Simulation summary

Within HSE06 on r2SCAN+rVV10 geometries, charge-compensated Ca-doped tetragonal HfO2 (P42/nmc) with Ca on 3.12% of cation sites and vacancies on 1.56% of O sites (on a (111) polar-phase template at +2% epitaxial strain, in its own energetically favored orientation, one Hf31CaO63 quasirandom configuration) (remark: not checked against measurements; the tetragonal cell is distorted, and is tetragonal only on average) is found to have a HOMO energy relative to the polar Pca2_1 film, anion-aligned of 0.02 eV and a conduction band minimum relative to that of the polar Pca21 film (aligned at the anions) of 0.54 eV.

Within HSE06 on r2SCAN+rVV10 geometries, Mg-doped polar orthorhombic Hf0.5Zr0.5O2 (Pca2₁) with Mg on 3.12% of cation sites and charge-compensating vacancies on 1.56% of O sites (on a (111) polar-phase template at -1% epitaxial strain, in its own energetically favored orientation, one Zr16Hf15MgO63 quasirandom configuration) (remark: not checked against measurements) is found to have a HOMO energy relative to the polar Pca2_1 film, anion-aligned of 0.00 eV and a conduction band minimum relative to that of the polar Pca21 film (aligned at the anions) of 0.00 eV.

Within HSE06 on r2SCAN+rVV10 geometries, polar orthorhombic (Pca21) HfO2 (clamped to the polar phase's (111) plane at +1% biaxial strain, in its own lowest orientation) (remark: not checked against measurements) is found to have a HOMO energy relative to the polar Pca2_1 film, anion-aligned of 0.00 eV and a conduction band minimum relative to that of the polar Pca21 film (aligned at the anions) of 0.00 eV.

strontium-doped o-HfO2 (Pbcn), dopant content 3.12% of cation sites, compensating oxygen-vacancy content 1.56% of oxygen sites (on a (001) polar-phase template at -2% epitaxial strain, in its own energetically favored orientation, one Hf31SrO63 quasirandom configuration) was studied in HSE06 on r2SCAN+rVV10 geometries (remark: not checked against measurements), where its HOMO energy relative to the polar Pca2_1 film, anion-aligned equals -0.23 eV and its conduction band minimum relative to that of the polar Pca21 film (aligned at the anions) equals -0.29 eV.

Within HSE06 on r2SCAN+rVV10 geometries, non-polar orthorhombic (Pbcn) Hf0.5Zr0.5O2 with Ce on 6.25% of the cation sites (clamped to the polar phase's (001) plane at 0% biaxial strain, in its own lowest orientation, one quasi-random Hf15Zr15Ce2O64 cell) (remark: not checked against measurements) is found to have a HOMO energy relative to the polar Pca2_1 film, anion-aligned of -0.32 eV and a conduction band minimum relative to that of the polar Pca21 film (aligned at the anions) of -0.21 eV.

antipolar orthorhombic (Pbca) Hf0.5Zr0.5O2 with Ge on 6.25% of the cation sites (clamped to the polar phase's (001) plane at -1% biaxial strain, in its own lowest orientation, one quasi-random Hf15Zr15Ge2O64 cell) was studied in HSE06 on r2SCAN+rVV10 geometries (remark: not checked against measurements), where its HOMO energy relative to the polar Pca2_1 film, anion-aligned equals 0.10 eV and its conduction band minimum relative to that of the polar Pca21 film (aligned at the anions) equals -0.28 eV.

Within HSE06 on r2SCAN+rVV10 geometries, polar orthorhombic (Pca21) ZrO2 (clamped to the polar phase's (001) plane at -1% biaxial strain, in its own lowest orientation) (remark: not checked against measurements) is found to have a HOMO energy relative to the polar Pca2_1 film, anion-aligned of 0.00 eV and a conduction band minimum relative to that of the polar Pca21 film (aligned at the anions) of 0.00 eV.

Within HSE06 on r2SCAN+rVV10 geometries, antipolar Pbca-Hf0.5Zr0.5O2 with 3.12% of the host cations replaced by calcium and 1.56% of the oxygen sites left vacant to compensate (on a (001) polar-phase template at -1% epitaxial strain, in its own energetically favored orientation, one Zr16Hf15CaO63 quasirandom configuration) (remark: not checked against measurements) is found to have a HOMO energy relative to the polar Pca2_1 film, anion-aligned of -0.11 eV and a conduction band minimum relative to that of the polar Pca21 film (aligned at the anions) of 0.17 eV.

charge-compensated Y-doped tetragonal ZrO2 (P42/nmc) with Y on 6.25% of cation sites and vacancies on 1.56% of O sites (on a (111) polar-phase template at -2% epitaxial strain, in its own energetically favored orientation, one Zr30Y2O63 quasirandom configuration) was studied in HSE06 on r2SCAN+rVV10 geometries (remark: not checked against measurements), where its HOMO energy relative to the polar Pca2_1 film, anion-aligned equals -0.13 eV and its conduction band minimum relative to that of the polar Pca21 film (aligned at the anions) equals 0.74 eV.

cation-codoped polar orthorhombic ZrO2 containing Y (6.25% of cation sites) and Nb (6.25% of cation sites) (on a (001) polar-phase template at -2% epitaxial strain, in its own energetically favored orientation, one Zr28Y2Nb2O64 quasirandom configuration) was studied in HSE06 on r2SCAN+rVV10 geometries (remark: not checked against measurements), where its HOMO energy relative to the polar Pca2_1 film, anion-aligned equals -0.04 eV and its conduction band minimum relative to that of the polar Pca21 film (aligned at the anions) equals -0.06 eV.

charge-compensated Mg-doped tetragonal HfO2 (P42/nmc) with Mg on 3.12% of cation sites and vacancies on 1.56% of O sites (on a (111) polar-phase template at +1% epitaxial strain, in its own energetically favored orientation, one Hf31MgO63 quasirandom configuration) was studied in HSE06 on r2SCAN+rVV10 geometries (remark: not checked against measurements; the tetragonal cell is distorted, and is tetragonal only on average), where its HOMO energy relative to the polar Pca2_1 film, anion-aligned equals -0.05 eV and its conduction band minimum relative to that of the polar Pca21 film (aligned at the anions) equals 0.53 eV.

antipolar Pbca-Hf0.5Zr0.5O2 with 6.25% of the host cations replaced by lanthanum and 1.56% of the oxygen sites left vacant to compensate (on a (111) polar-phase template at -2% epitaxial strain, in its own energetically favored orientation, one Hf15Zr15La2O63 quasirandom configuration) was studied in HSE06 on r2SCAN+rVV10 geometries (remark: not checked against measurements), where its HOMO energy relative to the polar Pca2_1 film, anion-aligned equals 0.01 eV and its conduction band minimum relative to that of the polar Pca21 film (aligned at the anions) equals -0.06 eV.

Within HSE06 on r2SCAN+rVV10 geometries, orthorhombic Hf0.5Zr0.5O2 (space group Pbca, antipolar) (on a (001) polar-phase template at -1% epitaxial strain, in its own energetically favored orientation, one Hf16Zr16O64 quasirandom configuration) (remark: not checked against measurements) is found to have a HOMO energy relative to the polar Pca2_1 film, anion-aligned of -0.12 eV and a conduction band minimum relative to that of the polar Pca21 film (aligned at the anions) of -0.18 eV.

Within HSE06 on r2SCAN+rVV10 geometries, HfO2 in the tetragonal P42/nmc phase with 6.25% titanium substitution on the cation sublattice (on a (111) polar-phase template at +3% epitaxial strain, in its own energetically favored orientation, one Hf30Ti2O64 quasirandom configuration) (remark: not checked against measurements; the tetragonal cell is distorted, and is tetragonal only on average) is found to have a HOMO energy relative to the polar Pca2_1 film, anion-aligned of -0.04 eV and a conduction band minimum relative to that of the polar Pca21 film (aligned at the anions) of 0.20 eV.

Ce:HfO2 in the antipolar Pbca phase, 6.25 cation% Ce (on a (111) polar-phase template at -1% epitaxial strain, in its own energetically favored orientation, one Hf30Ce2O64 quasirandom configuration) was studied in HSE06 on r2SCAN+rVV10 geometries (remark: not checked against measurements), where its HOMO energy relative to the polar Pca2_1 film, anion-aligned equals -0.12 eV and its conduction band minimum relative to that of the polar Pca21 film (aligned at the anions) equals 0.04 eV.

charge-compensated Sc-doped tetragonal Hf0.5Zr0.5O2 (P42/nmc) with Sc on 6.25% of cation sites and vacancies on 1.56% of O sites (on a (111) polar-phase template at +3% epitaxial strain, in its own energetically favored orientation, one Hf15Zr15Sc2O63 quasirandom configuration) was studied in HSE06 on r2SCAN+rVV10 geometries (remark: not checked against measurements; the tetragonal cell is distorted, and is tetragonal only on average), where its HOMO energy relative to the polar Pca2_1 film, anion-aligned equals -0.07 eV and its conduction band minimum relative to that of the polar Pca21 film (aligned at the anions) equals 0.34 eV.